First-principles data

LAK on r2SCAN geometries predicts that an In atom (neighbours O at 2.12, 2.19, 2.19, 2.21 and 2.28 Å; H at 1.79 Å; nearest metal Ga at 2.96 Å; 1.79 Å from the defect) at interstitial H (charge -1; as H on metal; nearest metals In at 1.8 Å, In at 1.8 Å, Ga at 2.7 Å, Ga at 3.1 Å and In at 3.2 Å) in amorphous InGaZnO4 (remark: such values missed their lab check, which had only other elements; a learned potential made the glass; usually not the lowest form at this charge) has a quadrupole coupling C_Q of ¹¹⁵In of -199 MHz and a field-gradient asymmetry η of 0.64.